Compound & Space group & Case & Method & Remark & Result \\
\hline
CePdSb$_2$ & P4/nmm & neutral palladium vacancy (V$_\text{Pd}$), 32-atom cell & DFT-PBEsol & - & density of states within about 0.4 eV of the Fermi energy 2.027 states/eV per atom \\
ordered Hf$_{0.75}$Ti$_{0.25}$Te$_2$ & - & arsenic dopant on a tellurium site (As$_\text{Te}$) (next to 3 Hf) in a sheet, 1 in 24 & DFT (LDA) & doubtful: it includes the strain energy of another functional's geometry & energy of substitution 0.60 eV \\
LiHTe & Pmc21 & (110) surface, 11.2 Å film & PBEsol+D3(BJ) & doubtful: it includes the strain energy of another functional's geometry & E$_{surf}$ 0.31 J/m2 \\
Zr2TiSn2Se10 & C2/m & neutral Ti-on-Zr antisite, 30-atom cell & HSE06+D3(BJ) & - & calculated widest band gap in the vicinity of the Fermi level 0.727 eV; calculated gap between the highest occupied and lowest unoccupied levels 0.727 eV \\
Ti3Ru & Fm-3m & (110) surface, 8.8 Å film & DFT-PBEsol & - & work function Φ 4.30 eV \\
MgScPd$_4$Sn$_2$ & R$\bar{3}$m & neutral magnesium vacancy (V$_\text{Mg}$), 32-atom cell, from the pure elements & DFT-r2SCAN & - & energy of formation 1.85 eV \\
AgLiCdSiSe$_2$S$_2$ & P1 & - & optB86b-vdW & - & mean atomic volume 22.9 A^3/atom \\
IrCu$_3$ & P4/nmm & (100) surface plane, 4.0 Å film & PET-OMat-S (machine-learned potential) & - & E$_{surf}$ 2.02 J/m2 \\
ZrSeTe & P2$_1$/m & - & optB88-vdW & - & density of states within about 0.2 eV of the Fermi energy 0.150 states/eV per atom \\
MgCd2HgS4 & I-42m & Ag substituting for Mg, 1 in 4 & AM05 & doubtful & total spin moment m$_s$ of the cell 0.333 μ_B; largest local magnetic moment (spin contribution) 0.060 μ_B \\
CaRhN & P4/mmm & Cl substituting for N, 1 in 8 & DFT-r2SCAN & - & density of states within about 0.4 eV of the Fermi energy 0.407 states/eV per atom \\
SrEuMg$_2$Bi$_4$ & Cmcm & - & DFT-PBEsol & - & mean Sr–neighbor distance (12 nearest neighbors) 3.582 angstrom \\